Crystal & Space group & Functional & CIE L* & CIELAB a* & b* & C*$_{ab}$ \\
\hline
Zr$_{4}$Cu$_{2}$S & No. 12 & r²SCAN & 76 & 1 & 7 & 7 \\
Pd$_{8}$Cu$_{2}$Si & No. 12 & r²SCAN & 82 & 0.00 & 3 & 3 \\
Zr$_{9}$Mo$_{4}$Si & No. 194 & r²SCAN & 82 & -1 & 2 & 2 \\
Ni$_{2}$CuZn$_{9}$ & No. 2 & r²SCAN & 81 & -3 & -4 & 5 \\
Zr$_{2}$Ir$_{3}$Ge & No. 166 & r²SCAN & 78 & -1 & 5 & 5 \\
Ti$_{2}$RuPt & No. 63 & r²SCAN & 77 & 2 & -1 & 2 \\
Pd$_{2}$CuBi & No. 225 & r²SCAN & 73 & -3 & -11 & 11 \\
PtCu2Zn5 & I4/mmm & r²SCAN & 85 & 1 & 11 & 11 \\
Hf$_{2}$ZrCu & No. 123 & r²SCAN & 81 & 1 & 4 & 4 \\
LaCoP & No. 109 & r²SCAN & 71 & 4 & 5 & 6 \\
LaCu2Au & Cmcm & r²SCAN & 78 & 5 & 4 & 6 \\
MgPtCuGa & No. 216 & r²SCAN & 75 & 28 & 8 & 29 \\
Ta4WGeB2 & #140 & r²SCAN & 76 & 1 & 1 & 2 \\
VMoZn$_{4}$ & No. 216 & r²SCAN & 81 & -4 & 1 & 4 \\
Y$_{2}$SnS & No. 160 & r²SCAN & 80 & -2 & 10 & 10 \\
ZrCrB & P4/nmm & r²SCAN & 81 & 3 & 5 & 5 \\
CaMgSi2 & Pnma & r²SCAN & 70 & 1 & -5 & 5 \\
LaScPd & P4/nmm & r²SCAN & 81 & -2 & 15 & 15 \\
Ba$_{4}$Pd$_{3}$Au & No. 25 & r²SCAN & 71 & 1 & 1 & 1 \\
Li$_{4}$Cu$_{2}$GaGe & No. 115 & r²SCAN & 93 & -11 & 45 & 46 \\
MgPt6Sn & P4/mmm & r²SCAN & 83 & -3 & -2 & 4 \\
Ta$_{2}$Au & No. 69 & r²SCAN & 79 & 1 & 4 & 4 \\
BaNiGa$_{6}$ & No. 123 & r²SCAN & 77 & 5 & -6 & 7 \\
YAuGeTe3 & Cmcm & r²SCAN+rVV10 & 74 & 2 & -3 & 4 \\